Calculated properties

A (11-20) slab of KO3Br in R3m (5.9 Å film) was studied in r2SCAN meta-GGA, where its ionization potential equals 6.94 eV.
A (100) slab of Rb5H3Cl2 in C2/m (6.2 Å film) was studied in optB88-vdW, where its ionization potential equals 3.42 eV.
Within r2SCAN+D3(BJ), a sheet of Ca2CdI6 in P-31m (2 layers) is found to have an ionization potential of 6.97 eV.
Within HSE06 hybrid DFT, a free-standing 2D crystal of CoAlCl6 in C2 (1 layer) is found to have an ionization potential of 8.57 eV.
A (100) slab of NaBTiO4 in I-4 (7.4 Å film) was studied in HISS, where its ionization potential equals 6.75 eV.
A free-standing 2D crystal of Bi2Sb4Se4Te5 in Cm (1 layer) was studied in N12 (remark: doubtful), where its ionization potential equals 4.78 eV.
A selenium dopant on a phosphorus site (Se_P) in a sheet of LiAlP2S6 (1 in 8) was studied in HSE06 hybrid DFT (remark: doubtful), where its ionization potential equals 6.10 eV.
A film, in (11-20) orientation, of KZnP (about 8 Å thick, with Na for the outermost K) was studied in DFT (PBEsol), where its ionization potential equals 4.66 eV.
Within r2SCAN meta-GGA, a (110) slab of Ca2Ti2SnO8 in C2/m (5.3 Å film) is found to have an ionization potential of 7.26 eV.
A free-standing 2D crystal of NaTaBr6 in C2/m (2 layers) was studied in rVV10, where its ionization potential equals 6.99 eV.
A (010) slab of Pb3CdSeTe3 in Cm (6.6 Å film) was studied in DFT (PBEsol), where its ionization potential equals 4.56 eV.
Within mBEEF, the (010) surface of Ge3Si in Pmm2 (19.5 Å film, hydrogen-capped) is found to have an ionization potential of 4.70 eV.